Computed values

Compound & Space group & System & Theory & Result \\
\hline
ZnBeWMoN$_{4}$ & P3m1, no. 156 & - & r²SCAN & shear modulus 143 GPa; modulus of elasticity in tension 366 GPa \\
TiTaMn$_{6}$ & Fm$\bar{3}$m, no. 225 & (311)-oriented surface & r²SCAN & E$_{surf}$ 2.0 J/m^2 \\
Fe11O16 & C2221 & - & r2SCAN+U & mean atomic volume 11 Å³ per atom \\
Ti3N & P6322 & - & r²SCAN & ρ 4.75 g/cc; signed distance to the hull of all other phases (positive above) 14 meV per atom; energy of cohesion 5.79 eV per atom; Fermi-level density of states 0.35 per eV per atom \\